With MS0, we obtain for MgHgZn2Se4 (I-42m, No. 121) a formation enthalpy of -0.74 eV per atom.

Calculations on CdSnGe2P4 (I-4, No. 82) with DFT (PBEsol) yield a formation enthalpy of 0.07 eV per atom.

Calculations on RuZn2Ge (P63/mmc, No. 194) with DFT-LDA (remark: doubtful: it includes the strain energy of another functional's geometry) yield a formation enthalpy of -0.07 eV per atom.

Calculations on La2In3AgS8 (Imm2, No. 44) with DFT (PBEsol) yield a formation enthalpy of -1.02 eV per atom.

With DFT (PBEsol), we obtain for CaAgZn2 (R-3m, No. 166) a formation enthalpy of -0.19 eV per atom.

Calculations on Sr2YAgF8 (I4/mmm, No. 139) with hybrid DFT (HSE06) yield a formation enthalpy of -3.68 eV per atom.

With DFT-LDA, we obtain for WRu2Cu (P4/mmm) a formation enthalpy of 0.24 eV per atom.

With DFT (r2SCAN), we obtain for MoSiSb (I4mm, No. 107) a formation enthalpy of 0.13 eV per atom.

Calculations on Sn2In2Te5 (Cm, No. 8) with DFT (PBEsol) yield a formation enthalpy of -0.23 eV per atom.

Calculations on Ag2AsOF5 (Imm2, No. 44) with r2SCAN+D3(BJ) (remark: doubtful: it includes the strain energy of another functional's geometry) yield a formation enthalpy of -1.59 eV per atom.

With DFT (r2SCAN), we obtain for In3GaN2As2 (Cmm2, No. 35) a formation enthalpy of -0.06 eV per atom.

Calculations on LaBiO2S (I4mm, No. 107) with SCAN+rVV10 yield a formation enthalpy of -2.27 eV per atom.

Calculations on Ti2InN (R-3m, No. 166) with DFT (r2SCAN) yield a formation enthalpy of -1.18 eV per atom.

Calculations on Cd2SnSiBi4 (I-4, No. 82) with DFT (r2SCAN) yield a formation enthalpy of 0.12 eV per atom.

With optB88-vdW, we obtain for ordered Ba0.5Sr0.5C2 (P-1, No. 2) (remark: doubtful: it includes the strain energy of another functional's geometry) a formation enthalpy of -0.20 eV per atom.

Calculations on indium(II) sulfide (R-3m, No. 166) with PET-OMat-S (machine-learned potential) (remark: doubtful: it includes the strain energy of another functional's geometry) yield a formation enthalpy of -0.53 eV per atom. Experimentally, InS (Pnnm) has a formation enthalpy of -138.1 kJ/mol (298.15 K).

Calculations on Ba3SSe2 (Immm, No. 71) with LDA+SOC (remark: doubtful: it includes the strain energy of another functional's geometry) yield a formation enthalpy of -2.14 eV per atom.

Calculations on TiPtRhZn (I-4m2, No. 119) with DFT (r2SCAN) yield a formation enthalpy of -0.89 eV per atom.

Calculations on discandium carbide (Pnnm, No. 58) with MACE-MPA-0 (machine-learned potential) (remark: doubtful) yield a formation enthalpy of -0.42 eV per atom.

Calculations on ZnAl2Se2S2 (P2, No. 3) with PET-OMat-S (machine-learned potential) yield a formation enthalpy of -0.91 eV per atom.

Calculations on Zr2HfGeO8 (I-4, No. 82) with DFT-LDA yield a formation enthalpy of -3.43 eV per atom.

Calculations on CdMg3Se2STe (Cm, No. 8) with vdW-DF3-opt1 yield a formation enthalpy of -1.05 eV per atom.

With PBEsol+D3, we obtain for In2Al5As5Sb2 (R3m) (remark: doubtful: it includes the strain energy of another functional's geometry) a formation enthalpy of -0.27 eV per atom.

With DFT (PBEsol), we obtain for BaPbC4N4S4 (C2) a formation enthalpy of -0.17 eV per atom.

With MACE-MPA-0 (machine-learned potential), we obtain for Fe4Pt4AlGa (P2/m) a formation enthalpy of -0.39 eV per atom.

With DFT-LDA, we obtain for ordered Sn0.75Ge0.25S2 (C2, No. 5) (remark: doubtful: it relaxed to a cell whose proportions differ from the given one's by over 8%) a formation enthalpy of -0.39 eV per atom.

Calculations on ZrRhPdAu (Pmmm) with hybrid DFT (HSE06) yield a formation enthalpy of -0.86 eV per atom.

With DFT-LDA, we obtain for YScCu2 (Fm-3m, No. 225) a formation enthalpy of -0.23 eV per atom.

Calculations on Mn2C (I4/mcm, No. 140) with DFT (PBEsol) yield a formation enthalpy of 0.02 eV per atom.

Calculations on Ga5P4Sb (I-4m2) with PET-OMat-S (machine-learned potential) yield a formation enthalpy of -0.32 eV per atom.

With DFT-LDA, we obtain for Ga2Al2As3Sb (C2, No. 5) a formation enthalpy of -0.34 eV per atom.

Calculations on strontium monoxide (P63/mmc, No. 194) (initially wurtzite) with hybrid DFT (HSE06) (remark: doubtful: it includes the strain energy of another functional's geometry) yield a formation enthalpy of -2.73 eV per atom. Experiment gives SrO (NaCl type, Fm-3m) a formation enthalpy of -592 kJ/mol (298 K).